With r2SCAN+rVV10, we obtain for the reaction O-AlEt2* + N2H4 → O-AlEt(NHNH2)* + C2H6 (co-reactant's ligand exchange; following O-H* + AlEt3 → O-AlEt2* + C2H6; the grafted Al is bonded to one O and one OH of the surface) on (101) surface of α-cristobalite SiO2 with 4.9 Q³ silanols per nm² (1.63 nm² supercell) (remark: this method missed its lab check on barriers) an activation barrier (from the adsorbed state) of 0.74 eV, a transition-state energy (relative to the separated reactants) of -0.46 eV and a reverse barrier (from the adsorbed products) of 0.49 eV.

Calculations on the etch step (*Si)2(*SiH)Si(NH2) + HCl(g) → (*Si)2SiCl(NH2) + *SiH2 (HCl breaking the Si-Si dimer bond) on (100) face of silicon in the 2×1 reconstruction, with each dimer passivated by one NH2 and one H and NH2 confined to one side of the row (1.18 nm² surface cell) with transition-state theory on RPBE//r2SCAN+rVV10 (remark: r2SCAN+rVV10 missed its lab check on barriers; a higher saddle may lie on the way) yield a log10 of the rate of crossing the barrier in s⁻¹ (from the gas at 1 Torr, per free site, 250 °C) of -7.5 and a log10 of the rate of crossing the barrier in s⁻¹ (from the gas at 1 Torr, per free site, 600 °C) of -3.2.

Calculations on a gain peak (mostly the symmetric N-H stretch of weakly hydrogen-bonded NH2 bonded to two Hf) in the infrared difference spectrum (after less before, reacting groups only, field normal to the surface, 20 cm-1 line width) of the step N-H* + HfCl4 → N-HfCl3* + HCl on aminated m-HfO2(001) carrying 3.8 μ2-NH2 and 3.8 μ2-OH per nm² (cell area 1.1 nm²) with r2SCAN+rVV10 (remark: such values missed their lab check in r2SCAN+rVV10; the product may have lower forms) yield a harmonic wavenumber of 3447 cm-1.

Calculations on an O atom (bonded to C, and to 2 In of the surface) of intact adsorbed HCOOH on bare (111) surface of cubic bixbyite In2O3 (surface coverage 0.56 nm⁻²) with r2SCAN on r2SCAN+rVV10 geometries (remark: at best metastable, as a reacted form is lower; a bond of the surface opens) yield a Bader charge of O (ground state) of -1.23 e, a Bader charge of O (with the core hole, counting its charge) of -0.75 e and an adsorbate's gain of Bader electrons with the core hole (which overstates the charge transfer) of 0.41.

Calculations on a complex of substitutional Si and the H interstitial (Si_{Ge}–H_{i}) in Ge (germanium) (at the measured lattice, charge 0, spin 1/2, about C3v symmetry, nucleus: Ge with 4 Ge at 2.43 to 2.45 Å, 6.65 Å from the atom with the most spin, mean of 3 alike) with HSE06 (remark: this charge is never the stable one; probably depends on the cell's size; the isotropic part lacks core polarization) yield a principal ⁷³Ge hyperfine value (smallest in size) of -11.1 MHz, a principal ⁷³Ge hyperfine value (middle in size) of -11.7 MHz and a principal ⁷³Ge hyperfine value (largest in size) of -12.1 MHz.

Calculations on a complex of F at the O position and La at the Zr position (FO–LaZr) in ordered Hf0.5Zr0.5O2 (space group Pc, monoclinic) (polar orthorhombic phase, Hf and Zr in alternate (001) planes, charge +1, spin 1/2, on the O site with 2 Hf and 1 Zr at a mean 2.11 Å, about C1 symmetry, nucleus: O with 2 Zr at 2.03 to 2.18 Å and 1 Hf at 2.14 Å, 4.55 Å from the atom with the most spin) with PBEsol on HSE06 geometries (remark: a lower, rearranged state exists) yield an isotropic ¹⁷O hyperfine coupling a of -1.74 MHz, an axial ¹⁷O hyperfine coupling b (A∥ = a + 2b) of -5.11 MHz, a quadrupole coupling eQVzz/h of ¹⁷O of 0.97 MHz and a net spin on the atom (in its Voronoi cell) of 0.032 electrons.

With r2SCAN, we obtain for an additional molybdenum atom in the amorphous GeSe matrix (in the +4 charge state, mean over the most stable site of each cell) (remark: a learned potential made the glass; charge or spin leaves the guest in some cells) a Bader charge of Mo of 1.01 e and a net spin moment of 1 μB.

With r2SCAN, we obtain for the C interstitial (C_{i}) in Co (cobalt metal) (space group Fm-3m, cubic) (108-atom host supercell) a Bader charge of C of -0.96 e, a shortest C-Co distance of 1.86 Å, a coordination number of C of 6, a relaxation volume of 4.8 Å³ and an isotropic value of the elastic dipole tensor of 6.2 eV.

With LDA, we obtain for a bilayer of SnSSe (Se-Sn-S from the bottom) on SnSSe (S-Sn-Se from the bottom) sliding from AbC AcB to AbC BaC stacking (stacking notation starts at the bottom, capitals mark anions) (remark: the same calculation in r2SCAN+rVV10 missed its lab check) a width of a shear domain wall (Frenkel-Kontorova model) of 2.95 nm.

With binary-encounter-Bethe (BEB) theory on G0W0 levels//ωB97X-D3(BJ), we obtain for gaseous CoFCl2 (name: dichlorofluorocobalt) (remark: not checked against measurements) a peak total electron-impact ionization cross section of 10.4 Å² and an electron energy at the peak of the ionization cross section of 89 eV.

With r2SCAN ΔSCF on r2SCAN+rVV10 geometries, we obtain for a C atom (bonded to O and Co; C-O 1.16 Å, C-Co 1.72 Å) of intact adsorbed dicobalt hexacarbonyl tert-butylacetylene on pristine surface of amorphous InGaZnO4 (surface coverage 0.86 nm⁻²) (remark: not checked against measurements; one small patch, and a learned potential made the glass; less sure, as electrons probably drifted into a level that the hole pulls down) a core-level C 1s binding-energy shift (relative to C bonded to O and Co in gaseous CCTBA, a mean over 6 such atoms) of 0.06 eV and a final-state (screening) part of the C 1s shift (relative to C bonded to O and Co in gaseous CCTBA, a mean over 6 such atoms) of -1.31 eV.

Calculations on the reaction O-In(NMe2)2* + H2O → O-In(NMe2)(OH)* + HNMe2 (co-reactant's ligand exchange; following O-H* + In(NMe2)3 → O-In(NMe2)2* + HNMe2; the grafted In is bonded to one O and two OH of the surface) on hydroxylated β-Ga2O3(010), with 5.8 terminal OH and 5.8 bridging OH per nm² (1.37 nm² cell) with HSE06-D3(BJ)//r2SCAN+rVV10 (remark: r2SCAN+rVV10 missed its lab check on barriers; a barrierless path may exist; a higher saddle may lie on the way; the saddle covers only a later part of the step; the saddle covers only part of the step) yield a reverse barrier (from the adsorbed products) of 0.00 eV.

With HSE06, we obtain for interstitial O near the interface of SiO2 on GaN(1-100) (5.4 Å into the GaN from interface 1, bonded to 4 Ga at charge +2, bonded to 1 Ga + 1 N at charge 0) (remark: one site in one model; the defect moves or rebonds away from this site; this method missed its lab check) an isotropic N-14 hyperfine coupling of the atom with the most spin (charge state +1) of 29.0 MHz.

With ωB97X-D3(BJ), we obtain for the gas-phase protolysis of SiF2(CH3)(N(CH3)2) by HF to SiF3N(CH3)2 + CH4 an activation entropy at 298 K and 1 bar (from separated reactants, singlet path) of -161.2 J/(mol K) and a zero-point contribution to the activation enthalpy (from separated reactants, singlet path) of 1.7 kJ/mol.

Calculations on the aqueous conversion of [TaO(H2SiO4)(OH)3(H2O)]²⁻ (distorted octahedral, singlet, ligand bound by 1 O, protonated at O ×2) to [TaO(H3SiO4)(OH)4]²⁻ (octahedral, singlet, ligand bound by 1 O, protonated at O ×3) (balanced by liquid water; ligand, in any protonation state: silicate) with ωB97M-V/SMD//B3LYP-D4 with no outer waters (remark: not checked against measurements) yield a standard Gibbs energy change at 25 °C of -7.3 kJ/mol.

With r2SCAN+rVV10, we obtain for H-passivated 4H-SiC(000-1), one H on each outermost C, after 6.1 HCl per nm² have been taken up (0.98 nm² surface cell) (remark: a rebuilt layer, which a real surface needn't reach; on the hexagonally stacked one of this polytype's two terraces) a mean Bader charge (added Cl bonded to 1 Si) of -0.77 e and a mean Cl-Si bond length (added Cl bonded to 1 Si) of 2.050 Å.

With r2SCAN, we obtain for vacancy-mediated Ag diffusion in AuAl2 (gold dialuminide) (space group Fm-3m, cubic) (substitutional on the Al site, paired with V_Al) a Bader charge of Ag (at the transition state) of -0.22 e, a magnetic moment of Ag (at the transition state) of 0 μB, a relaxation volume (at the transition state) of 5.2 Å³, a shortest Ag-Au distance (at the transition state) of 2.74 Å and a shortest Ag-Al distance (at the transition state) of 2.77 Å.

With rev-vdW-DF2, we obtain for a bilayer of WSiGeN4 (N-Si-N-W-N-Ge-N from the bottom) on MoSi2N4 sliding from AbBcBbA BcCaCcB to AbBcBbA CaAbAaC stacking (atomic planes listed from the bottom, A/B/C for anions, layers strained to share one in-plane unit cell) (remark: not checked against measurements) a lattice constant of 2.930 Å, a change in the electrostatic potential step (vacuum above minus below) of -302.3 mV, a switchable 2D polarization (half the magnitude of the change in the vertical dipole per area) of 1.338 pC/m and a peak interlayer shear stress (out of AbBcBbA CaAbAaC stacking) of 488 MPa.

With r2SCAN, we obtain for an O atom (bonded to 1 Ga and 2 Zn; 3.51 Å from the defect) at an O vacancy holding one H (charge -1; as H on metal; the missing O was bonded to 1 Ga and 2 Zn; nearest metals Zn at 1.4 Å, Ga at 1.6 Å, Zn at 2.3 Å, Zn at 3.2 Å and Zn at 3.3 Å) in non-crystalline Ga-Zn oxide of metal composition Ga:Zn = 1:2 (remark: not checked against measurements; a learned potential made the glass; metals trap two of the electrons, and in HSE06 such forms are almost never as stable as charge +1; without the cell's charged background, about 0.2 eV higher per unit of positive charge; with the core hole its sign may differ) an initial-state O 1s binding-energy shift (relative to its element's mean in the defect-free film) of -0.46 eV and an initial-state O 1s binding-energy shift (relative to the same atom without the defect) of -0.01 eV.

Calculations on an O atom (neighbours Ga at 1.89 Å (which has 4 O), Ga at 1.93 Å (4 O), In at 2.30 Å (6 O), In at 2.32 Å (5 O)) in amorphous In-Ga oxide (In:Ga = 3:1) (defect-free, quenched sample 6, 1 eV broadening, energy scale calibrated to ZnO's measured peak) with r2SCAN with half a core hole (remark: such values missed their lab check; a learned potential made the glass) yield an onset of the O K-edge absorption (where the cross-section reaches 0.25 Mb) of 532.90 eV, a centroid of the O K-edge absorption (over 528 to 548 eV) of 538.68 eV and a peak energy of the O K-edge absorption (the only peak) of 537.5 eV.

Calculations on a Zn atom (bonded to 4 O; to 5 O without the defect; 2.59 Å from the defect) at an O vacancy with one H 2.4 Å away (charge -1; as H on metal; the missing O was bonded to 2 In, 1 Ga and 1 Zn; the metals nearest to the vacant site are In at 1.5 Å, In at 1.8 Å, Zn at 2.6 Å, Ga at 2.9 Å and Zn at 3.7 Å) in non-crystalline In–Ga–Zn oxide with [In]:[Ga]:[Zn] = 5:1:3 with LAK on r2SCAN geometries (remark: such values missed their lab check; a learned potential made the glass; it may ionize in a larger cell; metals trap two of the electrons, and in HSE06 such forms are almost never as stable as charge +1) yield a quadrupole coupling C_Q of ⁶⁷Zn of -25.0 MHz.

Calculations on an O vacancy with added 2 H near the interface of SiO2 on the polar faces of 4H-SiC (depth 0.7 Å from interface 2 into amorphous SiO2, 4H-SiC C face (000-1)) with HISS (remark: one site in one model; the passivant doesn't stay bonded at the defect; its depth differs with its charge; not checked against measurements) yield a binding energy (positive if bound) relative to 2 free H atoms (charge +1 before and after) of 4.14 eV.

Calculations on an O atom (bonded to 1 In, 1 Ga and 1 Zn; to 1 In, 1 Ga and 2 Zn without the defect; 4.00 Å from the defect) at interstitial H (charge -1; as a hydroxyl; nearest metals Ga at 2.3 Å, Zn at 2.5 Å, In at 2.6 Å, In at 2.8 Å and Zn at 2.8 Å) in non-crystalline In–Ga–Zn oxide with [In]:[Ga]:[Zn] = 3:1:2 with LAK on r2SCAN geometries (remark: such values missed their lab check; a learned potential made the glass; it may ionize in a larger cell; metals trap two of the electrons, and in HSE06 such forms are almost never as stable as charge +1) yield a quadrupole coupling C_Q of ¹⁷O of 4.54 MHz.

With RPBE ΔSCF on r2SCAN+rVV10 geometries, we obtain for a surface Cu atom (bonded to 9 Cu, and to C of the adsorbate; level with the adsorbate-free surface's top heavy atom) beside the adsorbed product of the step C5H5* → C5H4* + H* (earlier: Cp is adsorbed alone) on bare Cu(111) (coverage 1.14 per nm²) (remark: its lab check passed, but had no case like this; the product may have lower forms) a core-level Cu 2p3/2 binding energy (from the Fermi level, calibrated to one measured line) of 932.81 eV and a core-level Cu 2p3/2 binding-energy shift (relative to the substrate's own line) of 0.00 eV.